DFT results

Crystal & System & Theory & Remark & Result \\
\hline
OH-terminated amorphous SiO2 (4.1 OH nm⁻²) & reaction O-H* + Ru(EtCp)2 → O-Ru(EtCp)* + EtCpH (Ru(EtCp)2 = bis(ethylcyclopentadienyl)ruthenium) at a full inhibitor layer of (3-aminopropyl)triethoxysilane (bound by APTES + H* → SiC7H18NO2* + C2H6O; 1.4 per nm²), 1.45 nm² supercell & r2SCAN+rVV10 & not checked against measurements; an unconfirmed saddle; one patch of a glass that a learned potential made; the slab has a lower form & TS energy relative to separated reactants 1.78 eV; activation barrier relative to the adsorbed state 2.65 eV \\
pristine Ru(0001) & reaction Hf(NMe2)4 → Hf(NMe2)3* + NMe2* (Hf(NMe2)4 = tetrakis(dimethylamido)hafnium) at a full inhibitor layer of butanethiol (bound by BuSH → C4H9S* + ½ H2; 5.7 per nm²), less one molecule per cell,, 1.57 nm² supercell & rev-vdW-DF2//r2SCAN+rVV10 & not checked against measurements; from a constrained structure, not a true saddle & TS energy relative to separated reactants 4.87 eV; activation barrier relative to the adsorbed state 5.48 eV; ETS(inhibited) − ETS(uninhibited), each at its best site 7.43 eV \\